Calculated properties

1. Hf4Au2Zn (Cmmm): r2SCAN mean atomic volume 19 Å3/atom
2. monoclinic RhTi2Se4 (#12): r2SCAN shear modulus 49 GPa, modulus of elasticity in tension 124 GPa
3. tetragonal Y5Ru3 (#130): r2SCAN mass density 6.67 g cm⁻³, energy above the convex hull of competing phases 21 meV/atom, cohesive energy 5.25 eV atom⁻¹, Fermi-level density of states 0.50 per eV per atom
4. tetragonal ScGaTeO6 (#102): r2SCAN+rVV10 mean atomic volume 11 Å3/atom